First-principles data

Li3MoO4(001) slab [I-42m, #121] by r2SCAN+U -> E_vac − E_VBM 4.09 eV